1. rhombohedral AgNaBr2 (R-3m, No. 166), constrained to the AgNaCl2 lattice: HSE06@PBE calculated minimum vertical band gap 4.026 eV
2. rocksalt PbS, (001) in-plane biaxial strain of +0.75%: DFT-PBE E(ε) − E(0) 1.106 meV atom⁻¹, average in-plane stress (tensile positive) 0.983 GPa
3. orthorhombic TiHfSi2 (Pmmm, No. 47): rSCAN (remark: doubtful: it includes the strain energy of another functional's geometry) ΔHf -0.5 eV/atom
4. orthorhombic Fe2Ni (Cmmm, No. 65): DFT-PBEsol (remark: doubtful: it includes the strain energy of another functional's geometry) ΔHf 0.0 eV/atom